formula, symmetry, system, theory, remark, result
MnFePd3Pt3, P2/m, -, MACE-MPA-0 (machine-learned potential), -, bulk modulus 194 GPa
Sr2HfTiO6, No. 38, (001) in-plane biaxial strain of +2%, DFT (PBEsol), -, lattice constant a 8.079 Å; lattice constant b 5.809 Å; lattice constant c 5.653 Å; density 6.229 g/cm³; mean distance to the nearest neighbour 2.085 Å; shortest distance from Ti to its first shell of neighbours 1.869 Å
WMoO6, Cmm2, -1.5% uniaxial strain along [001], DFT (PBEsol), doubtful, hole mass (harmonic mean over directions) 1.746 m_e
Mo3Fe3AlGe, Pm, -, SCAN, -, net magnetic moment 0.86 μB/atom